DFT results

antifluorite disodium telluride by full matrix elements in PBEsol, on HSE06's bands → hole mobility calculated with full matrix elements 7 cm² V⁻¹ s⁻¹
PdCuH2 (P-4m2) by r2SCAN meta-GGA → total magnetic moment per atom 0.00 μB per atom
RbSrCl3 (R-3) by r2SCAN+rVV10 → static dielectric constant κ 4.6
Mo2SiC (P63/mmc) by a learned potential, which relaxed it where DFT didn't → MLFF-relaxed volume 12.62 Å³/atom, E_form (relaxed and evaluated with an ML potential) -0.109 eV/atom, MLIP E_hull (MLIP-relaxed structure) 185 meV per atom
ZrCoGeH (P4/nmm) by r2SCAN meta-GGA → total magnetic moment per atom 0.00 μB per atom
KIBr2Cl2 (P21/m) by r2SCAN+rVV10 → mass density 3.18 g/cc, energy above the lowest-energy combination of other phases 55 meV per atom, atomization energy per atom 2.16 eV/atom
ZnGa2AsP2H3Se (Pm) by the Wannier-Mott model (on r2SCAN's masses and permittivity) → Wannier-Mott exciton radius 31.6 angstrom, exciton binding energy E_b (Wannier–Mott model) 0.034 eV
MgTcB4 (Cmmm) by r2SCAN meta-GGA → enthalpy of formation -0.25 eV/atom
RbMgHF2 (P63/mmc) by HSE06 hybrid DFT → theoretical energy band gap 5.87 eV
Ta2O5 (ditantalum pentoxide) (C2/c) by r2SCAN meta-GGA → mass density 7.59 g/cc, energy above the lowest-energy combination of other phases -109 meV per atom, atomization energy per atom 7.39 eV/atom; vs experiment: Ta2O5 (phase not stated): density 8.02 g/cm³; Ta2O5 (rhombic): cohesive energy 7.1745 eV per atom (0 K)
PdGaAl (F-43m) by r2SCAN meta-GGA → enthalpy of formation -0.54 eV/atom
BiSbO3 (P21/m) by derived from perturbation theory for the dielectric response (r2SCAN) → difference between the in-plane principal refractive indices 0.168
MgRh6B4 (P-6m2) by DFT-LDA → TD-DFT optical penetration depth δ_p at λ = 30.4 nm 13.8 nm, TD-DFT optical penetration depth δ_p at λ = 58.4 nm 6.0 nm, TD-DFT reflectivity R at λ = 30.4 nm 1.64 %, TD-DFT reflectivity R at λ = 58.4 nm 20.2 %
Cs2UO2Br4 (dicesium uranyl tetrabromide) (C2/m) by r2SCAN meta-GGA → mass density 4.70 g/cc, energy above the lowest-energy combination of other phases 8 meV per atom, atomization energy per atom 4.28 eV/atom
Fr2NaInI6 (Fm-3m) by DD-RSH-CAM with spin-orbit coupling → theoretical energy band gap 2.41 eV
Nb2GeB2 (P-6m2) by linear response in r2SCAN → λ 0.40